First-principles data

monoclinic hafnia (P2₁/c), complex formed by a substitutional silicon impurity at the hafnium site and a substitutional lanthanum impurity at the hafnium site (SiHf–LaHf), charge 0, spin 1/2, about C1 symmetry, nucleus: La with 7 O at 2.22 to 2.60 Å, part of the defect, 4.41 Å from the atom with the most spin; PBEsol on HSE06 geometries (remark: a lower, rearranged state exists); spin density integrated over the atom's Voronoi cell: 0.008 electrons
product complex for the gas-phase ligand-exchange reaction ReF₆ + Zn(C₂H₅)₂ → Re(C₂H₅)F₅ + Zn(C₂H₅)F, spin-1/2 state; ωB97M-V//ωB97X-D3(BJ) (remark: not checked against measurements; strong spin-orbit coupling is left out); H_rel (298 K, separated reactants as zero): -149.4 kJ mol⁻¹